Simulation summary

Sn2Te3 [P1] ((001)-plane biaxial strain: -0.5%) was studied in DFT-r2SCAN, where its computed minimum direct energy gap equals 0.756 eV. CsBr [Pm-3m] (fixed TlBr cell) was studied in DFT-HSE06, where its computed minimum direct energy gap equals 5.735 eV and its hole conductivity effective mass (directional harmonic mean) equals 0.828 mₑ. Experiment gives unstrained CsBr (CsCl type, Pm-3m) a band gap of 7.3 eV (mostly low-temperature values). H-type La2Si2O7 [P-1] was studied in DD-RSH-CAM, where its computed minimum direct energy gap equals 8.614 eV. TeSbCl [P3m1] was studied in r2SCAN+D3(BJ), where its computed minimum direct energy gap equals 1.214 eV. Within DFT-HSE06, SrTeO3 [P2_1/c] is found to have a computed minimum direct energy gap of 5.116 eV. Within HSE06@PBE, CaTeO4 [I4_1/a] is found to have a computed minimum direct energy gap of 3.866 eV. Within r2SCAN0, La2C2N4O [C2/c] is found to have a computed minimum direct energy gap of 5.869 eV. Within r2SCANh, BaSP2O8 [C2/m] is found to have a computed minimum direct energy gap of 3.844 eV. Within DFT-HSE06, TiVO3 [R3c] is found to have a computed minimum direct energy gap of 1.512 eV and a max. atomic spin moment m_s of 2.292 Bohr magnetons. P2TeSeS [C2/m] was studied in PBEsol0, where its computed minimum direct energy gap equals 1.576 eV. Within HSE06+D3, CClN [I4mm] is found to have a computed minimum direct energy gap of 7.242 eV, an elastic constant C11 of 4.78 GPa, an elastic constant C12 of 5.75 GPa, an elastic constant C13 of 0.96 GPa, an elastic constant C33 of 42.04 GPa and an elastic constant C44 of -0.60 GPa. Ba2MgB2O6 [R-3m] was studied in GW (G₀W₀@PBE), where its computed minimum direct energy gap equals 6.910 eV. Within DFT-PBEsol, MgAgAlSe3 [Cm] (-1% uniaxial strain along [010]) is found to have a computed minimum direct energy gap of 0.801 eV. PbBPO5 [P3_221] was studied in DFT (LDA), where its computed minimum direct energy gap equals 4.684 eV. In3B2As4Sb [Cm] was studied in DFT-HSE06, where its computed minimum direct energy gap equals 0.590 eV. Within evGW0@r2SCAN, BaTi4O9 [Pmmn] is found to have a computed minimum direct energy gap of 5.213 eV. C18H4Cl4As4S4 [P-1] (-1.5% axial strain in the [001] direction) was studied in HSE06+D3(BJ), where its computed minimum direct energy gap equals 1.523 eV. Within GW (G₀W₀@r2SCAN), InGa4PAs4 [R3m] (under an applied pressure of 6 GPa) is found to have a computed minimum direct energy gap of 1.362 eV. Within rVV10, C12H12O4 [C2/m] (under an applied pressure of 1.5 GPa) is found to have a computed minimum direct energy gap of 4.247 eV. Within DFT-HSE06, Pb2ZnO2Cl2 [C2/m] is found to have a computed minimum direct energy gap of 3.650 eV. Within DFT (LDA), RbVN2 [Fd-3m] is found to have a computed minimum direct energy gap of 0.539 eV. Within HSE06@PBE, Ta3N5 [Cmcm] (-3% uniaxial strain along [100]) is found to have a computed minimum direct energy gap of 2.723 eV. NaHgTe [C2/m] was studied in DFT-r2SCAN, where its computed minimum direct energy gap equals 1.561 eV. Ga3AlBAs5 [R3m] was studied in DFT-HSE06, where its computed minimum direct energy gap equals 0.663 eV and its hole conductivity effective mass (directional harmonic mean) equals 0.166 mₑ.